{"compound": "reaction NiCp(NO)* → Ni(NO)* + (Cp)* on Ni-terminated δ-Ni2Si(100) (axes b < a < c) precovered with 3.8 Cl per nm²", "system": "1.05 nm² cell", "method": "optB88-vdW//rev-vdW-DF2", "remark": "the same calculation in rev-vdW-DF2 missed its lab check on clean surfaces' barriers; the layer rearranges into a higher form than its reference, and a lower one may exist; an adsorbate's ring lies on the surface, and has nearly left its metal; the barrier may be too high, as the path starts above the reactants' lowest state", "reaction barrier measured from the adsorbed reactant [eV]": 1.19}
{"compound": "gas-phase dissociation W(O)Et4⁺ (rearranged) → W(O)Et3 + C2H5⁺", "method": "ωB97M-V//ωB97X-D3(BJ)", "remark": "not checked against measurements", "ΔE_diss(0 K) [eV]": 2.86}
{"compound": "α-cristobalite SiO2(101) with 4.9 single silanols per nm²", "system": "band of the Ga-O stretch of O bonded to Ga and Hf (mixed with the bend of OH bonded to Hf; the lower in wavenumber of 2 such; 2 modes per cell) at the reacting site after the step Hf-O-H* + GaMe3 → Hf-O-GaMe2* + CH4 (earlier: HfCl4 binds at O-H and loses Cl as HCl, then H2O replaces the grafted group's Cl with OH, releasing HCl (three times)), 1.6 nm² cell", "method": "GGA-PBEsol", "remark": "the product may have lower forms", "average bond length for the stretching mode [angstrom]": 1.926}
{"compound": "diamond cubic Si", "space_group": "Fd-3m", "system": "Ge on Si's site next to Pt on Si's site, net spin 0 μB at charge 0 and 1 μB at charge -1", "method": "r²SCAN", "remark": "the spin is unsure; the pair isn't bound at some charges; such energies were too low in their lab check", "optical ionization energy (vertical) for electron detrapping from charge -1 [eV]": 0.17, "classical (Franck-Condon) emission energy for radiative hole capture at charge -1 [eV]": 0.60}
{"compound": "OH-terminated amorphous InGaZnO4 (6.9 OH nm⁻²)", "system": "band of the antisymmetric Zn-O stretch of O bonded to Hf and two Zn (one mode per cell) at the reacting site before the step O-HfCl3* + H2O → O-HfCl2(OH)* + HCl (earlier: HfCl4 binds at O-H and loses Cl as HCl), 1.2 nm² cell", "method": "rev-vdW-DF2", "remark": "such values missed their lab check in r2SCAN+rVV10; one small patch, and a learned potential made the glass; other bonds also changed, which the equation doesn't show", "vibrational frequency in the harmonic approximation [cm-1]": 455}
{"compound": "corundum (aluminum(III) oxide)", "system": "germanium atom occupying an aluminum lattice site complexed with a carbon atom occupying an aluminum lattice site (Ge_Al–C_Al), charge +1, spin 1/2, about C3 symmetry, nucleus: Ge with 6 O at 1.85 to 1.93 Å, part of the defect, 3.6 Å from the atom with the most spin", "method": "HSE", "remark": "the isotropic part lacks core polarization", "⁷³Ge principal hyperfine coupling constant of smallest magnitude [MHz]": -0.42, "⁷³Ge principal hyperfine coupling constant of intermediate magnitude [MHz]": -0.42, "⁷³Ge A-tensor eigenvalue of largest magnitude [MHz]": -0.56}
{"compound": "a-In–Ga–Zn–O with cation ratio In:Ga:Zn = 4:2:3", "system": "O atom (bonded to 2 Ga and 2 Zn; 3.05 Å from the defect) at an O vacancy holding one H (charge -1; as H on metal; the missing O was bonded to 2 In and 2 Zn; nearest metals In at 1.7 Å, In at 2.1 Å, Zn at 2.3 Å, Zn at 2.3 Å and In at 3.2 Å)", "method": "HSE06 on r²SCAN geometries", "remark": "such values missed their lab check; a learned potential made the glass; metals trap two of the electrons, and in HSE06 such forms are almost never as stable as charge +1; the sign means little, as η is near 1", "¹⁷O quadrupolar coupling constant C_Q [MHz]": -2.91}
{"compound": "a-In-Zn-O (cation ratio In:Zn = 1:1)", "system": "Zn atom (bonded to 4 O; 2.33 Å from the defect) at interstitial H (charge -1; as a hydroxyl; nearest metals In at 2.2 Å, Zn at 2.3 Å, Zn at 2.3 Å, Zn at 2.5 Å and Zn at 2.8 Å)", "method": "LAK on r²SCAN geometries", "remark": "such values missed their lab check; a learned potential made the glass; it may ionize in a larger cell; metals trap two of the electrons, and in HSE06 such forms are almost never as stable as charge +1", "electric quadrupole interaction constant C_Q(⁶⁷Zn) [MHz]": 28.1}
{"compound": "TiN(001)–monoclinic HfO2(010)–TiN(001) sandwich structure", "system": "N atom (bonded to 4 Ti at 1.97 to 2.23 Å and 1 La at 2.36 Å; bonded to the added La; in the electrode's outer plane) at La on Ti's site (1.0 Å outside the electrode's outer plane) in a stack", "method": "PBEsol ΔSCF on r²SCAN geometries", "remark": "atoms' shifts narrowly missed their lab check; one small model of the interface; the stack has a lower, rebuilt form; includes a wider rearrangement of the stack", "N 1s BE (vs. EF, calibrated to one measured line) [eV]": 396.50, "N 1s core-level shift (CLS) referenced to the mean binding energy within the electrode in the absence of the defect [eV]": -0.76, "N 1s ΔBE (initial-state part, ref. mean BE inside the electrode without the defect) [eV]": -0.76, "ΔEB(N 1s), final-state component, with zero at the mean line inside the electrode of the defect-free stack [eV]": 0.00}
{"compound": "Mg segregated at the Σ5 (310)[001] symmetric tilt grain boundary in bcc W", "system": "one solute atom per 0.79 nm²", "method": "GGA-PBEsol", "remark": "the same calculation in r2SCAN missed its lab check", "segregation energy at the preferred site with respect to the substitutional position in bulk W (negative = exothermic) [eV]": -0.23}
{"compound": "reaction Mo(acac)3* + H* → Mo(acac)2* + Hacac* on Mo(110) precovered with 9.1 H per nm²", "system": "1.75 nm² cell, Hacac: acetylacetone (enol), acac: acetylacetonate", "method": "harmonic transition-state theory on optB88-vdW//rev-vdW-DF2", "remark": "the same calculation in rev-vdW-DF2 missed its lab check on clean surfaces' barriers; the barrier may be too low, as DFT didn't follow the whole path; DFT didn't follow the whole path; may be too fast, as any rise to the separated fragments isn't counted", "common logarithm of the rate constant of the forward reaction in s⁻¹ per site, at 200 °C and unit coverages": -16.4, "common logarithm of the rate constant of the forward reaction in s⁻¹ per site, at 300 °C and unit coverages": -11.2, "common logarithm of the rate constant of the forward reaction in s⁻¹ per site, at 400 °C and unit coverages": -7.6}
{"compound": "two C-for-Se substitutions on adjacent sites of one Se plane in free-standing 2H-phase monolayer WSe2", "method": "HSE", "remark": "not checked against measurements", "binding energy (neutral defects, isolated defects minus complex) [eV]": 0.04}